Calculated properties

[HISS+SOC] AuBi (Fm-3m), (110) surface, 10.3 Å film: near-Fermi-level density of states (DOS, window half-width ≈ 0.2 eV) = 0.450 states/eV per atom
[DFT (PBEsol)] Cu₃YP₂ (C2/m), (001) surface plane, 19.0 Å thick layer: near-Fermi-level density of states (DOS, window half-width ≈ 0.2 eV) = 0.269 states/eV per atom